Calculated properties

| crystal | space group | system | theory | largest lasting moment of a d shell in the paramagnet [μB] | largest instantaneous moment of a d shell [μB] |
|---|---|---|---|---|---|
| InNi₅P | P4/mmm | Ag on the Ni site (12-fold site), 1 out of 20 | PBEsol+DMFT | 0.056 | 0.987 |
| pseudobrookite TiGa₂O₅ | - | - | PBEsol+DMFT | 0.000 | 1.160 |